lanthanum zirconate (La2Zr2O7) in C2/m, on the lattice of Y2Zr2O7 by DD-RSH-CAM => calculated smallest direct gap 7.003 eV
half-Heusler lithium zinc arsenide in F-43m, +2% uniaxial strain along [110], other dimensions held by hybrid DFT (HSE06) => calculated smallest direct gap 1.468 eV; vs measured: unstrained LiZnAs (F-43m): band gap 1.51 eV
GaAlN2 in Pmc21, -3% biaxial strain in the (001) plane, other dimensions held by DFT-PBEsol => calculated smallest direct gap 3.270 eV
CsKAg2ZrS4 in P2, +1.2% biaxial strain in the (010) plane by DFT (LDA) => calculated smallest direct gap 2.080 eV
Cu2ZnSnS4 in I-42m, +3% uniaxial strain along [100], other dimensions held by DFT (r2SCAN) => calculated smallest direct gap 0.208 eV
LiNaO in P4/nmm by AM05 => calculated smallest direct gap 2.264 eV
Zn4Se3Te in Pmm2, +3.6% shear strain between [100] and [001] by hybrid DFT (HSE06) => calculated smallest direct gap 2.171 eV
CsCl-type KH in Pm-3m, -1.2% biaxial strain in the (001) plane by hybrid DFT (HSE06) => calculated smallest direct gap 4.687 eV, energy relative to the unstrained cell 1.166 meV/atom, mean in-plane stress, positive in tension -0.666 GPa
Cs4Au4Se2TeS in Imm2, on the lattice of Rb4Au4Se2TeS by DFT (r2SCAN) => calculated smallest direct gap 2.073 eV
Zn2Ge2P2SbAs in P1, +0.8% biaxial strain in the (001) plane by DFT-PBEsol => calculated smallest direct gap 0.355 eV
AlB4N5 in I-4m2, -2.25% biaxial strain in the (001) plane, other dimensions held by M06-2X => calculated smallest direct gap 8.309 eV
brownmillerite Sr2In2O5 in Ima2, -1.6% uniaxial strain along [100] by DSH => calculated smallest direct gap 3.654 eV
CdZnSeTe in I212121, at 8 GPa by hybrid DFT (HSE06) => calculated smallest direct gap 1.880 eV
ScIn3GaN5 in R3m by HISS => calculated smallest direct gap 2.176 eV, hole mass (harmonic mean over directions) 0.646 m_e, shear modulus (Hill average) 66.38 GPa, Young's modulus (Hill average) 175.7 GPa, elastic constant C11 277.8 GPa, elastic constant C12 118.4 GPa
AgCuPbSiTe4 in I-4 by DFT-PBEsol => calculated smallest direct gap 0.975 eV
HfThBr8 in I-4m2 by DFT (r2SCAN) => calculated smallest direct gap 2.956 eV
ZnAlBO4 in I-4, at 8 GPa by vdW-DF3-opt1 => calculated smallest direct gap 4.578 eV
PbSn4O9 in C2 by hybrid DFT (HSE06) => calculated smallest direct gap 4.048 eV
K2AgOI in P4/mmm by BLYP => calculated smallest direct gap 1.787 eV
CsMgSbBr6 in P312, at 6 GPa by HISS => calculated smallest direct gap 3.441 eV
Ge3SnO8 in P2/m by hybrid DFT (HSE06) => calculated smallest direct gap 3.224 eV
Au2HfCl2Br4 in C2/m by DD-r2SCANH => calculated smallest direct gap 3.861 eV
Tl6WO12 in R-3 by hybrid DFT (HSE06) => calculated smallest direct gap 1.380 eV
B7N5As2 in I-4m2, on the lattice of B7N5P2 by hybrid DFT (HSE06) => calculated smallest direct gap 0.999 eV
KNaF2 in R-3m by DD-r2SCANH => calculated smallest direct gap 10.13 eV
CaSnO3 in C2/m by HISS => calculated smallest direct gap 4.942 eV
Al2IBr in C2/m by HISS+SOC => calculated smallest direct gap 1.608 eV
rhombohedral aluminum carbide, +3% uniaxial strain along [11-20], other dimensions held by r2SCAN+D4 => calculated smallest direct gap 2.335 eV
2H-silicon carbide in P63mc, +2.4% shear strain between [11-20] and [1-100] by hybrid DFT (HSE06) => calculated smallest direct gap 5.021 eV; vs measured: unstrained SiC (3C, F-43m): smallest direct gap 5.8 eV (X5v-X1c critical point transition, assigned with band calculation, reflectivity)
Hg3Zn3Se4Te2 in Cm, at 0.5 GPa by B1WC => calculated smallest direct gap 0.702 eV
K3LuBrCl5 in P1 by hybrid DFT (HSE06) => calculated smallest direct gap 6.137 eV, shear modulus (Hill average) 6.60 GPa, Young's modulus (Hill average) 17.23 GPa, Poisson's ratio (Hill average) 0.305, longitudinal speed of sound in a polycrystal 2.943 km/s, transverse speed of sound in a polycrystal 1.558 km/s
Ga3B4P7 in R3m by DSH => calculated smallest direct gap 1.782 eV